{"compound": "α-cristobalite SiO2(101) with 4.9 single silanols per nm²", "system": "loss peak (mostly the O-H stretch of OH bonded to Hf and Si) in the infrared difference spectrum (after less before, reacting groups only, field normal to the surface, 20 cm-1 line width) of the step O-Hf(OMe)3* + H2S → O-Hf(OMe)2(SH)* + MeOH (earlier: Hf(OMe)4 monomer binds at O-H and loses OMe as MeOH), 1.6 nm² cell", "method": "r²SCAN+rVV10", "remark": "not checked against measurements; the product may have lower forms", "magnitude of the negative IR difference peak per cell, as the intensity of one line of equal height [km/mol]": 15}